{"formula": "Al2GaIn4P7", "sg": "Imm2", "case": "v_Al[0] center (site 1 of 2), 28-atom supercell", "xc": "PBEsol", "remark": "doubtful", "net spin moment of the cell [μB]": 0.493, "largest spin moment on one atom [μB]": 0.061}